{"compound": "GeSe2 in the amorphous state", "system": "reaction Ge-Se + HF → Ge-F + H-Se of one molecule with one Ge-Se bond, local geometry of one site selected for a low transition state: Ge–Se 2.56 Å, Ge–Se–Ge 111°, 2 Se nearest neighbours at the attacked Ge, 2 Ge at the leaving Se", "method": "r²SCAN+rVV10", "remark": "this method missed its lab check on reaction energies; a learned potential made the glass", "ΔG of reaction at 25 °C, 1 bar per gas [eV]": 0.12, "ΔG of reaction at 400 °C, 1 bar per gas [eV]": 0.64, "ΔG of reaction at 900 °C, 1 bar per gas [eV]": 1.29}
{"compound": "amorphous InGaZnO4", "system": "reaction Zn-O + HCl → Zn-Cl + H-O of one molecule with one Zn-O bond, at one 2.05 Å bond picked for a low transition state, with the attacked Zn bonded to 4 O, and the leaving O to 2 Ga and 2 Zn at angles of 99°, 113° and 126° to the bond", "method": "r²SCAN+rVV10", "remark": "this method missed its lab check on reaction energies; a learned potential made the glass; other bonds change too; the search is unsure in glasses with a metal; the molecule falls apart with no barrier", "ΔG of reaction at 25 °C, 1 bar per gas [eV]": 0.19, "ΔG of reaction at 400 °C, 1 bar per gas [eV]": 0.78, "ΔG of reaction at 900 °C, 1 bar per gas [eV]": 1.54}